DFT results

We ran DD-PBE0 on HSE06 geometries on the (S_P + O_P) complex in zinc-blende indium(III) phosphide (charge +1, spin 1/2, about Cs symmetry, nucleus: S with 4 In at 2.63 to 2.72 Å, part of the defect, 2.72 Å from the atom with the most spin) (remark: this charge is never the stable one; the isotropic part lacks core polarization) and found that its isotropic ³³S hyperfine constant is 15.7 MHz and its anisotropic ³³S hyperfine parameter b (A∥ = a + 2b) is 2.01 MHz.